MgPdZn (Imma, orthorhombic) was studied in r2SCAN, where its plasma frequency equals 6.03 eV, its rms Fermi velocity equals 8.70 ×10⁵ m/s, its resistivity times mean free path equals 12.6 ×10⁻¹⁶ Ω m², its lowest plasma frequency equals 4.11 eV, its highest plasma frequency equals 7.29 eV and its resistivity times mean free path along best axis equals 8.77 ×10⁻¹⁶ Ω m². PuPtHg (Cmcm, orthorhombic) was studied in r2SCAN, where its plasma frequency equals 3.02 eV, its rms Fermi velocity equals 3.55 ×10⁵ m/s, its resistivity times mean free path equals 21.6 ×10⁻¹⁶ Ω m², its lowest plasma frequency equals 2.65 eV, its highest plasma frequency equals 3.31 eV and its resistivity times mean free path along best axis equals 19.0 ×10⁻¹⁶ Ω m².